Simulation summary

Within HSEsol, orthorhombic ScIn2N3 (scandium indium nitride) (Cmc2_1, no. 36) is found to have a calculated lowest direct band-gap energy E_dir of 2.638 eV. A (100)-oriented surface of tetragonal CaN2 (calcium nitride) (I4/mmm, no. 139) (t_film = 5.3 Å) was studied in PBEsol, where its E_vac − EF equals 2.59 eV. A slab cut parallel to the (11-20) plane of B2NP (~7 Å thick, indexed on the ordered crystal's axes) was studied in LDA, where its ionization energy equals 5.22 eV. Within PBE0, a (0001)-oriented surface of 4H-Ge (slab thickness 19.7 Å, H-passivated) is found to have a calculated VBM–CBM gap of 1.41 eV. A (110)-oriented surface of tetragonal NaLaO2 (sodium lanthanum oxide) (I4_1/amd, no. 141) (t_film = 5.1 Å) was studied in HSEsol, where its electron affinity χ equals 1.62 eV. Within PET-MAD-S 1.6 (machine-learned potential), Pb substituting for In (next to 3 As and 1 P) in In5P2As3 (Cm) (1 in 15) is found to have an energy of substitution of 1.17 eV. A (100)-oriented surface of monoclinic Fe2GaAs (iron gallium arsenide) (P2_1, no. 4) (t_film = 4.5 Å) was studied in LDA (remark: doubtful), where its E_vac − EF equals 4.68 eV. Within r²SCAN+rVV10, a Ge_Bi center (next to 2 S and 4 Te) in triclinic Bi4Sb2STe8 (P-1, no. 2) (1 in every 8 substituted) is found to have a calculated widest gap in the density of states around EF of 0.465 eV and a calculated ε(lowest unoccupied) − ε(highest occupied) of 0.000 eV. A (10-10)-oriented surface of hexagonal TaN (tantalum nitride) (P-62m, no. 189) (t_film = 15.0 Å) was studied in PBEsol, where its DOS within ~0.2 eV of EF equals 0.363 states/eV per atom. NdPd2Si2 (I4/mmm) (under +1.6% of biaxial strain in the (001) plane) was studied in PBEsol, where its DOS within ~0.4 eV of EF equals 1.750 states/eV per atom, its spin polarization P close to the Fermi level equals 66.28 % and its maximum site-projected spin moment equals 3.015 μB. Within revTPSS, orthorhombic PbSiGeSn (Pmm2, no. 25) is found to have a DOS within ~0.4 eV of EF of 0.083 states/eV per atom. Within r²SCAN+rVV10, a 2D form of monoclinic ordered In0.25Ga0.75Se (Cm, no. 8) (layer number N = 1) (remark: doubtful) is found to have an electron affinity χ of 3.81 eV. Within PBE, a (110)-oriented surface of tetragonal intermetallic TiWNi2 (P4/mmm, no. 123) (t_film = 5.6 Å) is found to have a DOS within ~0.2 eV of EF of 1.103 states/eV per atom, a spin polarization P close to the Fermi level of 1.24 % and a maximum site-projected spin moment of 0.561 μB. Within r²SCAN, trigonal Ga3As2Sb (P3m1, no. 156) is found to have a unit cell dimension a of 4.120 Å and a c lattice constant of 20.21 Å. Within PBEsol, a (111)-oriented surface of cubic Mg3P2 (magnesium phosphide) (Pn-3m, no. 224) (t_film = 3.5 Å) is found to have an electron affinity χ of 3.03 eV. A Sn_Sc center in trigonal Ge2Sc2Te5 (P-3m1, no. 164) (1 in every 8 substituted) was studied in LDA (remark: doubtful: it includes the strain energy of another functional's geometry), where its energy of substitution equals 2.69 eV.